First-principles data

## alpha-Al2O3 (R-3c), interstitial O next to interstitial O, charge -1, spin 1/2, about C1 symmetry
DD-PBE0 on HSE06 geometries results
remark: this charge is never the stable one
total spin population on the Al atoms: -0.02 electrons
total spin population on the O atoms: 1.02 electrons